First-principles data

HSE06 run on RbInS2 [R-3m, no. 166] (remark: doubtful: it includes the strain energy of another functional's geometry) finished: ΔHf = -0.96 eV atom⁻¹